First-principles data

r2SCAN+rVV10 gives Be<sub>2</sub>TeS (space group I-42d, #122) a net spin moment of 0.00 μB per atom.

r2SCAN+rVV10 predicts that Na<sub>3</sub>CoF<sub>6</sub> (space group P2<sub>1</sub>/c, #14) has a theoretical band gap E<sub>g</sub> of 2.63 eV.

r²SCAN predicts that PbFCl-type BaBrF has a G of 19 GPa and an elastic modulus (E) of 50 GPa.

r2SCAN+U predicts that Ti<sub>2</sub>VO<sub>4</sub> (space group C2/m, #12) has a G of 89 GPa and an elastic modulus (E) of 223 GPa.

r²SCAN gives the (102) surface of EuCoGe3 (space group I4mm) a γ<sub>surf</sub> of 1.22 J/m².

r²SCAN predicts that the (001) surface of NaYO2 (space group C2/c) has an IP of 4.45 eV.

r²SCAN predicts that Ba<sub>3</sub>FeSbO<sub>7</sub> (space group I4mm, #107) has a ρ<sub>calc</sub> of 6.42 g/cm3, an energy above the convex hull of competing phases of 2 meV/atom and a cohesive energy per atom of 5.20 eV/atom.

r²SCAN predicts that Ba2CeTa2N6 (space group I4/mmm) has a bulk modulus B of 134 GPa.

r²SCAN predicts that a (001) slab of MgAu<sub>2</sub>SnS<sub>4</sub> (space group P2, #3) (remark: may be polar) has a γ<sub>surf</sub> of 0.76 J/m².

r²SCAN gives FeIr<sub>10</sub>B<sub>3</sub> (space group Fm-3m, #225) an enthalpy of formation of -0.02 eV/atom.

r2SCAN+rVV10 gives a (100) slab of cubic GeTe an IP of 4.40 eV.

HSE gives SrLaMnSbO<sub>6</sub> (space group Pc, #7) a net spin moment of 0.00 μB per atom.